Simulation summary

Compound & Symmetry & System & Functional & Result \\
\hline
tetragonal ZrGeO4 & I41/a & +2.4% biaxial strain parallel to (110), zero out-of-plane strain & DFT-PBEsol & calculated direct band gap 3.788 eV \\
monoclinic titanium iridium oxide TiIrO4 & P21/c & under uniaxial strain of -1.5% in the [001] direction & DFT-PBEsol & V/N 10.5 A^3/atom \\